{"compound": "CsRb2FeCl5", "space_group": "I4/mcm, no. 140", "method": "r2SCAN+U+rVV10", "enthalpy of formation [eV atom⁻¹]": -1.95}
{"compound": "Ni2Rh", "space_group": "Cmcm, no. 63", "method": "DFT-r2SCAN", "enthalpy of formation [eV atom⁻¹]": 0.01}
{"compound": "Sc6AsP3S2", "space_group": "C2/m, no. 12", "method": "DFT-r2SCAN", "enthalpy of formation [eV atom⁻¹]": -1.87}
{"compound": "ZrPdSi", "space_group": "Pnma, no. 62", "method": "DFT-r2SCAN", "enthalpy of formation [eV atom⁻¹]": -1.04}
{"compound": "MgPtAl5", "space_group": "P4/mmm, no. 123", "method": "DFT-r2SCAN", "enthalpy of formation [eV atom⁻¹]": -0.38}
{"compound": "Po", "space_group": "R-3m", "method": "r2SCAN+rVV10", "enthalpy of formation [eV atom⁻¹]": 0.00}
{"compound": "Sc2Ag2Ga3", "space_group": "Cmcm", "method": "DFT-r2SCAN", "enthalpy of formation [eV atom⁻¹]": -0.39}
{"compound": "Li2AgIrCl8", "space_group": "P-1, no. 2", "method": "DFT-r2SCAN", "enthalpy of formation [eV atom⁻¹]": -1.06}
{"compound": "Hf3V8Mo", "space_group": "R3m, no. 160", "method": "DFT-r2SCAN", "enthalpy of formation [eV atom⁻¹]": 0.02}
{"compound": "CsNa4Cu3Cl12", "space_group": "Im-3, no. 204", "method": "r2SCAN+rVV10", "enthalpy of formation [eV atom⁻¹]": -1.43}
{"compound": "Ca2Ni5Cu5", "space_group": "Pmmm, no. 47", "method": "DFT-r2SCAN", "enthalpy of formation [eV atom⁻¹]": -0.10}
{"compound": "Li4Pu3ZrS8", "space_group": "R-3m, no. 166", "method": "DFT-r2SCAN", "enthalpy of formation [eV atom⁻¹]": -1.85}
{"compound": "Sc3Np(BO3)4", "space_group": "C2", "method": "DFT-r2SCAN", "enthalpy of formation [eV atom⁻¹]": -3.24}
{"compound": "CaPdIn3", "space_group": "I4mm, no. 107", "method": "DFT-r2SCAN", "enthalpy of formation [eV atom⁻¹]": -0.53}
{"compound": "AgAuZn3", "space_group": "Pnma", "method": "DFT-r2SCAN", "enthalpy of formation [eV atom⁻¹]": -0.09}
{"compound": "Y(SeO3)F", "space_group": "P-1, no. 2", "method": "DFT-r2SCAN", "enthalpy of formation [eV atom⁻¹]": -2.58}